B6Cd3Ti4 (P-6m2, hexagonal) was studied in DFT-r2SCAN, where its density equals 6.34 g/cm³, its energy above competing phases equals 4 meV/atom, its cohesive energy equals 5.33 eV/atom and its states at Fermi level equals 0.17 per eV per atom.